{"compound": "Ni6MgSi4", "space_group": "R-3m", "system": "(02-21) slab, nonmagnetic calculation", "method": "r²SCAN", "surface formation energy [J/m2]": 1.5}
{"compound": "Zr6Hf3N", "space_group": "Cmc2_1", "system": "(061) slab", "method": "r²SCAN", "surface formation energy [J/m2]": 1.9}
{"compound": "HfCoSn", "space_group": "P-62m", "method": "r²SCAN", "shear modulus G [GPa]": 80, "Young's modulus (Y) [GPa]": 204}
{"compound": "Ir3Cu", "space_group": "P4/mmm", "method": "r²SCAN", "enthalpy of formation [eV atom⁻¹]": 0.1}
{"compound": "Au2SrO4", "space_group": "I4_1/a", "method": "r²SCAN", "remark": "without LO-TO splitting", "ω_max(Γ) [cm^-1]": 624}
{"compound": "V2CAs MAX phase", "method": "r²SCAN", "shear modulus G [GPa]": 130, "Young's modulus (Y) [GPa]": 326}
{"compound": "MgTl2Te2", "space_group": "Ibam", "system": "(010) slab", "method": "r²SCAN", "ionization potential [eV]": 5.0}
{"compound": "YCsSe2", "space_group": "R-3m", "method": "r²SCAN", "mean atomic volume [A^3/atom]": 33}
{"compound": "Al2SiTe", "space_group": "I-42d", "system": "(211) surface", "method": "r²SCAN+rVV10", "surface formation energy [J/m2]": 0.9}
{"compound": "Al2InN3", "space_group": "Cm", "system": "(101) slab", "method": "r²SCAN+rVV10", "remark": "from the mean of two faces 1.4 eV apart", "ionization energy (IE) calculated with a semilocal XC functional [eV]": 5.47, "semilocal EA [eV]": 3.35}
{"compound": "PtGeTe", "space_group": "P2_13", "method": "r²SCAN", "crystal density [g/cc]": 10.52, "E_hull (compound itself excluded from the hull) [meV/atom]": 29, "cohesion energy [eV atom⁻¹]": 4.42}
{"compound": "Nb3Be2B4", "space_group": "C2/m", "method": "r²SCAN", "crystal density [g/cc]": 6.44, "E_hull (compound itself excluded from the hull) [meV/atom]": -8, "cohesion energy [eV atom⁻¹]": 6.48, "DOS at the Fermi level [per eV per atom]": 0.18}
{"compound": "beta-HfMo2O8", "space_group": "C2/c", "method": "r²SCAN", "mean atomic volume [A^3/atom]": 13}
{"compound": "Ta8Nb3W2", "space_group": "P-1", "method": "r²SCAN", "shear modulus G [GPa]": 65, "Young's modulus (Y) [GPa]": 177}
{"compound": "SnTl2SeS2", "space_group": "C2/m", "system": "(100) slab", "method": "r²SCAN", "surface formation energy [J/m2]": 0.1}
{"compound": "Sn24Ge7O40S", "space_group": "P1", "method": "r²SCANh", "magnetization M [μB per atom]": 0.0}
{"compound": "Ga2SiSe", "space_group": "I-42d", "method": "HSE", "enthalpy of formation [eV atom⁻¹]": -0.3}
{"compound": "hexagonal pentatitanium trisilicide", "system": "(0001) slab", "method": "r²SCAN", "work function Φ [eV]": 3.2, "observed": "Ti5Si3 (P63/mcm): work function 3.71 eV"}
{"compound": "HoGeSi", "space_group": "Cmcm", "method": "r²SCAN", "remark": "4f moments left out", "magnetization M [μB per atom]": 0.0}
{"compound": "BeZn4S5", "space_group": "I-4m2", "method": "HSE", "magnetization M [μB per atom]": 0.0}
{"compound": "ZnCuAgSiTe4", "space_group": "I-4", "system": "(110) slab", "method": "r²SCAN", "r2SCAN energy change on adsorption of H2 without dissociation [eV]": -0.17}
{"compound": "tungsten dinitride", "space_group": "P6_422", "method": "an optimally tuned hybrid with spin-orbit coupling", "calculated band gap [eV]": 1.5}
{"compound": "SiTe3", "space_group": "P2_1/c", "method": "r²SCAN", "enthalpy of formation [eV atom⁻¹]": -0.1}
{"compound": "ReSc6Sb2", "space_group": "P-62m", "system": "(10-10) slab", "method": "r²SCAN+rVV10", "work function Φ [eV]": 3.2}